Simulation summary

r²SCAN+D3(BJ) gives an As atom occupying a S lattice site (site 2 of 4) in Al2SeS in P3m1, #156 (substituted fraction x = 1/12) (remark: doubtful) a net spin magnetisation per cell of 1 μ_B.
PBE+D3(BJ) predicts that a neutral Ga-on-P antisite in zinc-blende GaP in F-43m (32-atom cell) (remark: doubtful: the moment doesn't fit the electron count, so bands are partly filled on this k-mesh) has a net spin magnetisation per cell of 0.884 μ_B and a largest local spin magnetic moment μ_spin of 0.142 μ_B.
PW91 predicts that a Hg atom occupying an In lattice site in InGaAlP3 in P3m1, #156 (substituted fraction x = 1/4) (remark: doubtful) has a net spin magnetisation per cell of 0.091 μ_B and a largest local spin magnetic moment μ_spin of 0.010 μ_B.
DFT (PBE) gives a neutral Nb monovacancy (10-fold site) in Nb2MnCoSb2 in R3m, #160 (24 atoms per supercell) a net spin magnetisation per cell of 5 μ_B and a largest local spin magnetic moment μ_spin of 1.831 μ_B.
AM05 predicts that N substituting for O (site 2 of 2) in ScInGa2O6 in R3 (16.7% N) has a net spin magnetisation per cell of 1 μ_B and a largest local spin magnetic moment μ_spin of 0.567 μ_B.
r2SCAN meta-GGA gives a neutral Cd vacancy (site 1 of 3) in Cd3HgS3Se in P3m1 (32-atom cell) (remark: doubtful: the moment doesn't fit the electron count, so bands are partly filled on this k-mesh) a net spin magnetisation per cell of 1.104 μ_B and a largest local spin magnetic moment μ_spin of 0.221 μ_B.
r2SCAN meta-GGA gives a neutral O monovacancy (site 1 of 4) in BaSrTi2O6 in P4mm, #99 (30 atoms per supercell) (remark: doubtful: the moment doesn't fit the electron count, so bands are partly filled on this k-mesh) a net spin magnetisation per cell of 1.707 μ_B and a largest local spin magnetic moment μ_spin of 0.213 μ_B.
r2SCAN meta-GGA gives a Ge atom occupying an Al lattice site (site 2 of 2) in In2Al2PAs3 in R3m, #160 (substituted fraction x = 1/8) (remark: doubtful) a net spin magnetisation per cell of 0.334 μ_B and a largest local spin magnetic moment μ_spin of 0.060 μ_B.
rVV10 predicts that a neutral B monovacancy in rhombohedral BN (50 atoms per supercell) has a net spin magnetisation per cell of 3 μ_B and a largest local spin magnetic moment μ_spin of 0.394 μ_B.
DFT (PBEsol) gives N substituting for O (next to 1 Ge and 2 Hf) in HfGeO4 in Cmmm (12.5% N) a net spin magnetisation per cell of 1 μ_B and a largest local spin magnetic moment μ_spin of 0.736 μ_B.
DFT (PBEsol) predicts that a P atom occupying an O lattice site in MgO in I4/mmm, #139 (doped at 1 in 27, biaxially strained by +0.8% in the (001) plane) has a net spin magnetisation per cell of 1 μ_B and a largest local spin magnetic moment μ_spin of 0.316 μ_B.
mBJ predicts that F substituting for O (site 2 of 3) in TiSi3O8 in Immm (1 in 24) has a net spin magnetisation per cell of 1 μ_B and a largest local spin magnetic moment μ_spin of 0.413 μ_B.
PBE+rVV10L predicts that a neutral Al vacancy in α-NaAlO2 in R-3m (under +1.2% of biaxial strain in the (0001) plane (on the ordered crystal's own axes), 28-atom cell) has a net spin magnetisation per cell of 2.999 μ_B and a largest local spin magnetic moment μ_spin of 0.337 μ_B.
r2SCAN meta-GGA predicts that Y substituting for Ca in CsCaCl3 in Cmmm (under -1.5% of biaxial strain in the (110) plane (on the ordered crystal's own axes), 25% Y) has a net spin magnetisation per cell of 1 μ_B and a largest local spin magnetic moment μ_spin of 0.366 μ_B.
rev-vdW-DF2 predicts that a neutral Se monovacancy in Mo2SeTe3 in P3m1, #156 (24 atoms per supercell) has a net spin magnetisation per cell of 0.023 μ_B and a largest local spin magnetic moment μ_spin of 0.006 μ_B.
PBE+D3(BJ) gives neutral Se on the W site in WMoSe4 in P-6m2, #187 (24 atoms per supercell) (remark: doubtful) a net spin magnetisation per cell of 0.118 μ_B and a largest local spin magnetic moment μ_spin of 0.050 μ_B.